According to MACE-MPA-0 (machine-learned potential), LiBa4AgC2O10 (I-42m) has a wavenumber of the lowest-lying optical phonon at the Brillouin zone centre (negative if imaginary) of 29.54 cm-1.

At the hybrid DFT (HSE06) level, NiYB2 (Amm2, No. 38) (under 6 GPa pressure) shows a wavenumber of the lowest-lying optical phonon at the Brillouin zone centre (negative if imaginary) of 150.8 cm-1.

According to DFT (PBEsol), IrTlCs2Cl6 (Fm-3m, No. 225) has a wavenumber of the lowest-lying optical phonon at the Brillouin zone centre (negative if imaginary) of 25.04 cm-1, an average electronic part of the relative permittivity of 4.497, a long-wavelength index of refraction (isotropic average) of 2.121 and an extraordinary minus ordinary refractive index of 0.000.

According to DFT (PBEsol), Ca2Pt3Ag (R-3m) has a wavenumber of the lowest-lying optical phonon at the Brillouin zone centre (negative if imaginary) of 61.57 cm-1, a basal-plane resistivity due to electron-phonon scattering at 300 K of 21.77 μΩ cm, a c-axis resistivity due to electron-phonon scattering at 300 K of 20.97 μΩ cm, a λ of 0.336 and an electron mean free path (EMFP) at 300 K of 7.608 nm.

At the DFT (PBEsol) level, YRbS2 (R-3m, No. 166) (lattice parameters set to CsYS2 values) shows a wavenumber of the lowest-lying optical phonon at the Brillouin zone centre (negative if imaginary) of 62.05 cm-1, an average electronic part of the relative permittivity of 4.875, a long-wavelength index of refraction (isotropic average) of 2.208 and an extraordinary minus ordinary refractive index of -0.225.

At the DFT (r2SCAN) level, Sn2FeMnLa (I-4m2, No. 119) (remark: not the ground state) shows a wavenumber of the lowest-lying optical phonon at the Brillouin zone centre (negative if imaginary) of -37.63 cm-1.

At the HISS level, ordered MgS0.8Te0.2 (I-4m2, No. 119) (+2.25% isotropic strain within the (001) plane) shows a wavenumber of the lowest-lying optical phonon at the Brillouin zone centre (negative if imaginary) of 58.58 cm-1.

According to HSE06+D3(BJ), C2H3AgClN (P2_1/m, No. 11) (under 1.5 GPa pressure) has a wavenumber of the lowest-lying optical phonon at the Brillouin zone centre (negative if imaginary) of 28.68 cm-1.

According to DFT (PBEsol), GaCu2Ti (F-43m, No. 216) has a wavenumber of the lowest-lying optical phonon at the Brillouin zone centre (negative if imaginary) of 163.1 cm-1, a λ of 0.380 and an electron mean free path (EMFP) at 300 K of 5.129 nm.

According to DFT (PBEsol), Ga2CdGeAs4 (I-42m, No. 121) (lattice parameters set to CdGa2SnAs4 values) has a wavenumber of the lowest-lying optical phonon at the Brillouin zone centre (negative if imaginary) of 61.15 cm-1.

At the DFT (PBEsol) level, Ni2CoGe3 (P4/mmm, No. 123) shows a wavenumber of the lowest-lying optical phonon at the Brillouin zone centre (negative if imaginary) of 66.67 cm-1.

At the DFT (r2SCAN) level, Bi2CdCa2 (Cmc2_1, No. 36) (lattice parameters set to Sr2CdBi2 values) shows a wavenumber of the lowest-lying optical phonon at the Brillouin zone centre (negative if imaginary) of 36.71 cm-1.

According to hybrid DFT (HSE06), Au2IrMg3 (P4/mmm, No. 123) has a wavenumber of the lowest-lying optical phonon at the Brillouin zone centre (negative if imaginary) of 58.61 cm-1.

At the DFT (r2SCAN) level, Al2In2N3As (Pm, No. 6) (-2% isotropic strain within the (001) plane) shows a wavenumber of the lowest-lying optical phonon at the Brillouin zone centre (negative if imaginary) of 58.62 cm-1.

According to DFT (r2SCAN), W2Pd2TiHf (Imm2, No. 44) has a wavenumber of the lowest-lying optical phonon at the Brillouin zone centre (negative if imaginary) of -29.28 cm-1.

According to LDA+SOC, FrAsN2 (Fd-3m, No. 227) has a wavenumber of the lowest-lying optical phonon at the Brillouin zone centre (negative if imaginary) of -201.2 cm-1.

According to PET-MAD-S 1.6 (machine-learned potential), Lu3InC2F4 (Cm) has a wavenumber of the lowest-lying optical phonon at the Brillouin zone centre (negative if imaginary) of 78.38 cm-1.

At the HISS level, Pt2AgGa2 (P-3m1) shows a wavenumber of the lowest-lying optical phonon at the Brillouin zone centre (negative if imaginary) of 73.48 cm-1.

At the DFT (r2SCAN) level, GaMnGe (P4/nmm, No. 129) shows a wavenumber of the lowest-lying optical phonon at the Brillouin zone centre (negative if imaginary) of 92.42 cm-1.

According to HISS, Nb3B2 (P4/mbm, No. 127) has a wavenumber of the lowest-lying optical phonon at the Brillouin zone centre (negative if imaginary) of 206.2 cm-1.

At the DFT (r2SCAN) level, Y3TaSe7 (Cmcm) shows a wavenumber of the lowest-lying optical phonon at the Brillouin zone centre (negative if imaginary) of -91.87 cm-1.

At the DFT (r2SCAN) level, LiNbO3-type ZnTiO3 (R3c) (-1.5% biaxial strain in the (0001) plane) shows a wavenumber of the lowest-lying optical phonon at the Brillouin zone centre (negative if imaginary) of 134.0 cm-1, an average electronic part of the relative permittivity of 5.500, a long-wavelength index of refraction (isotropic average) of 2.345 and an extraordinary minus ordinary refractive index of -0.111.

At the DFT (PBEsol) level, Cd4Se2STe (Pm, No. 6) shows a wavenumber of the lowest-lying optical phonon at the Brillouin zone centre (negative if imaginary) of 25.62 cm-1.

At the DFT (r2SCAN) level, BaAu2Sn2 (P21/m) shows a wavenumber of the lowest-lying optical phonon at the Brillouin zone centre (negative if imaginary) of 25.11 cm-1.

At the PET-MAD-S 1.6 (machine-learned potential) level, L12 Cu3Pd (Pm-3m, No. 221) (under 4.5 GPa pressure) shows a wavenumber of the lowest-lying optical phonon at the Brillouin zone centre (negative if imaginary) of 144.3 cm-1.

At the DFT (r2SCAN) level, MnFe2Co3 (P4/mmm) (+2.4% biaxial strain in the (110) plane) shows a wavenumber of the lowest-lying optical phonon at the Brillouin zone centre (negative if imaginary) of 140.5 cm-1.

According to PET-OMat-S (machine-learned potential), AgEuSeF (P4/nmm, No. 129) (uniaxial [110] strain of +3%, laterally clamped) has a wavenumber of the lowest-lying optical phonon at the Brillouin zone centre (negative if imaginary) of 31.47 cm-1.

At the DFT (r2SCAN) level, HgCd2Se3 (Cc, No. 9) (-1.5% isotropic strain within the (001) plane) shows a wavenumber of the lowest-lying optical phonon at the Brillouin zone centre (negative if imaginary) of 22.61 cm-1.

According to PET-OMAD-S (machine-learned potential), AlNiGe (F-43m, No. 216) (under 16 GPa pressure) has a wavenumber of the lowest-lying optical phonon at the Brillouin zone centre (negative if imaginary) of 262.7 cm-1.

According to PET-MAD-S 1.6 (machine-learned potential), Mo3V2Zr (Cmmm, No. 65) has a wavenumber of the lowest-lying optical phonon at the Brillouin zone centre (negative if imaginary) of 128.9 cm-1.

According to DFT (r2SCAN), AlTlBi2 (I-42d) has a wavenumber of the lowest-lying optical phonon at the Brillouin zone centre (negative if imaginary) of 16.57 cm-1.

According to DFT-LDA, ordered AlAs0.25P0.75 (Pmm2, No. 25) has a wavenumber of the lowest-lying optical phonon at the Brillouin zone centre (negative if imaginary) of 99.66 cm-1.